| crystal | space group | case | functional | remark | result |
|---|---|---|---|---|---|
| GaAl7N8 | Cm | gallium-site scandium (ScGa), atomically ordered alloy | DFT-r2SCAN | - | Bader charge of the Sc atom (defect charge 0) 1.88 e |
| monolayer of MoS2, then modified (added O: 5.7 per nm²) | - | recoil ejection of SO3 from the surface, kick along the outward normal to the group SO3 as a whole with ligands that it shared with its neighbours, which has 1 S-Mo, 1 S-O and 1 O-Mo bonds to the surface and whose S lies 1.18 Å below the highest atom, 1.40 nm² cell at 0 K | HSE06 on r2SCAN geometries | not checked against measurements | frozen-atom removal energy (to take neutral SO3 far away with every atom frozen) 5.92 eV |